Calculated properties

- Ca2BiSbSe4F2 (No. 74): r2SCAN+D3(BJ) energy relative to the composition-weighted average of CaBiSe2F and CaSbSe2F in their P4/nmm forms 3.702 meV/atom
- RuAsSe (No. 4): mTASK hole effective mass mh* harmonically averaged over directions 0.866 m_e